{"formula": "h-BN", "case": "(0001) biaxial strain, ε_∥ = +1.5%, ε_⊥ = 0", "xc": "DFT (LDA)", "energy relative to the unstrained cell [meV/atom]": 12.50, "mean in-plane stress, positive in tension [GPa]": 16.24}
{"formula": "molybdenum chromium oxide MoCrO₆", "sg": "Pm", "xc": "DFT (PBE)", "remark": "doubtful", "hole mass (harmonic mean over directions) [m_e]": 2.192}